Calculated properties

| crystal | symmetry | system | method | remark | result | lab value |
|---|---|---|---|---|---|---|
| SnIn4Te7 | P-3m1 | on the lattice of SnSb4Te7 | r²SCAN+rVV10 | without LO-TO splitting | maximum zone-center phonon frequency (no LO-TO splitting) 157 1/cm | - |
| AgCd2AlTe4 | I-42m | -1.5% biaxial strain in the (001) plane | PET-OMAD-S (machine-learned potential) | - | E(ε) − E(0) 2.110 meV per atom; average in-plane normal stress (+ tensile, − compressive) -0.711 GPa | - |
| La₂GeCN₄F₂ | No. 12 | - | vdW-DF-C09 | - | electron effective mass m* 0.87 m_e | - |
| CdRuPdIn | No. 216 | on the lattice of MgRuPdIn | PBEsol | without LO-TO splitting | maximum zone-center phonon frequency (no LO-TO splitting) 204 1/cm | - |
| wurtzite CdS | P63mc | -2% uniaxial strain along [0001] | AM05 | doubtful | static dielectric constant 10 | unstrained CdS (P63mc): static permittivity 8.7 (300 K) |
| PbHg₂ZnSe₄ | No. 6 | - | HSE06 | - | calculated Eg (direct) 1.508 eV | - |
| Tl₃InH₄S₄ | No. 1 | - | rVV10 | - | average volume per atom 24 Å^3/atom | - |
| In₅GaP₄Sb₂ | No. 156 | - | PET-MAD-S 1.6 (machine-learned potential) | without LO-TO splitting | maximum zone-center phonon frequency (no LO-TO splitting) 348 1/cm | - |
| MgScTiCSn | Pmmm | - | r²SCAN+rVV10 | - | near-Fermi-level density of states (DOS, window half-width ≈ 0.2 eV) 0.545 states/eV per atom | - |
| Cd₂Zn₅Te₇ | No. 160 | - | Stillinger-Weber (force field) | - | C44 17.13 GPa; Poisson's ratio νH in the Hill approximation 0.319; polycrystalline longitudinal sound velocity 3.673 km s⁻¹; shear sound speed (polycrystalline) 1.893 km s⁻¹; Debye temperature (elastic) 203.3 K | - |
| LiIrSe₂ | No. 164 | - | MACE-MPA-0 (machine-learned potential) | - | average volume per atom 19 Å^3/atom | - |
| CrMo₃Ru₂ | No. 166 | +1.2% biaxial strain in the (11-20) plane | r²SCAN+SOC | - | calculated energy band gap 0.0 eV | - |
| KGeAs | No. 186 | - | TASK | - | orientationally averaged effective hole mass (harmonic average) 0.572 m_e | - |
| LaZrN2 | R-3m | - | r2SCAN | - | near-Fermi-level density of states (DOS, window half-width ≈ 0.2 eV) 0.264 states/eV per atom; mean carrier speed at the Fermi energy 7.373 10⁵ m/s; Drude plasma energy ħω_p averaged over directions 5.381 eV; unscreened plasma energy in the basal plane 5.417 eV; Drude ħω_p (c-axis component) 5.310 eV; orientationally averaged ρλ figure of merit 13.59 10⁻¹⁶ Ω m² | - |
| MnCr₂SnO₆ | No. 146 | - | r²SCAN+rVV10 | - | largest on-site spin moment 4.255 μ_B | - |
| ZrRu₄Al₃ | No. 123 | - | LDA (VWN) | - | near-Fermi-level density of states (DOS, window half-width ≈ 0.2 eV) 0.749 states/eV per atom | - |